Q: What does HISS give for the •Ge≡Ge3 defect near the SiO₂/Ge(001) interface (1.1 Å into the Ge from interface 2, total charge 0, reaction: Ge• + HF → Ge-F + H) (remark: one path at one site in one model; a route with other bond changes is lower; not checked against measurements)?
A: The forward reaction barrier is 2.42 eV and the E_TS − E_FS is 0.65 eV.

Task: estimate the DFT (r2SCAN) result for oxygen vacancy near the Al₂O₃/Ge(001) interface (6.0 Å into the amorphous Al2O3 from interface 1, the upper (001) face of Ge against Al2O3, total charge +1, reaction: H in the O vacancy → the vacancy + H on a nearby anion) (remark: one path at one site in one model; a route with other bond changes is lower; not checked against measurements).
Answer: forward reaction barrier 3.04 eV and E_TS − E_FS 0.87 eV